compound, symmetry, method, result
ordered As2Te1.5S1.5, P1, HSE, computed minimum vertical gap between the valence and conduction bands 1.39 eV
(01-12) Al6Zn8Cu3Sr2 surface, R-3m, GGA-PBEsol, surface formation energy 1.24 J/m²
Hf3ZrO8, I-42m, HSE, computed minimum vertical gap between the valence and conduction bands 6.19 eV
LiHfS2, Fd-3m, r²SCAN, modulus of rigidity 47 GPa; Young's modulus E 116 GPa